Simulation summary

Crystal & System & Theory & Remark & ⁹¹Zr anisotropic hyperfine coupling constant b (A∥ = a + 2b) [MHz] \\
\hline
baddeleyite (ZrO2) & defect pair of a Ti-for-Zr substitution and a Hf-for-Zr substitution, charge -2, spin 1, about C1 symmetry, nucleus: Zr with 7 O at 1.98 to 2.32 Å, 3.93 Å from the atom with the most spin & PBEsol on HSE06 geometries & hardly checked against measurements for such a metal; the isotropic part lacks core polarization & 0.61 \\